DFT results

Formula & Symmetry & System & Functional & Remark & Result \\
\hline
Cd6S2Se3Te & Cm & Bi substituting for Se (site 2 of 3), 1 in 9 & r2SCAN meta-GGA & - & total spin magnetic moment of the cell 1 Bohr magnetons; maximum local spin moment 0.224 Bohr magnetons \\
RuCoZn6 & Pmm2, #25 & - & r2SCAN meta-GGA & - & N(E) within ~0.4 eV of E_F 0.420 states/eV per atom \\
Zr2N2O & Immm, #71 & vanadium replacing Zr, (100) biaxial strain ε_∥ = +3% (ordered-cell indexing), 10% V & DD-RSH-CAM & - & calculated electronic gap between occupied and empty levels 3.502 eV; total spin magnetic moment of the cell 1 Bohr magnetons; maximum local spin moment 1.047 Bohr magnetons \\
Y8C2BiSb3 & Amm2, #38 & - & r2SCAN meta-GGA & - & calculated energy band gap 0.0 eV \\
CdZn5SeTe5 & P3m1, #156 & neutral interstitial Cu atom (Cu_i), 36-atom host supercell & HSE06 hybrid DFT & doubtful & total spin magnetic moment of the cell 0.000 Bohr magnetons; maximum local spin moment 0.000 Bohr magnetons \\
W4MoN5 & P-6m2, #187 & - & r2SCAN meta-GGA & - & cell parameter a 2.858 Å; lattice parameter c 14.47 Å \\
Ga8P5As3 & P3m1, #156 & Ge replacing Ga (Ge_Ga) (site 2 of 8), 1/24 substitution & DFT (PBEsol) & - & substitution energy E_sub 1.4 eV \\
Ag2Cr2SiS6 & C2/m, #12 & I replacing S (I_S) (3-fold site), 1/18 substitution & PBEsol+DMFT & not the ground state & largest local d moment surviving at long times in the paramagnet 3.484 Bohr magnetons; largest equal-time local magnetic moment of any d shell 3.659 Bohr magnetons \\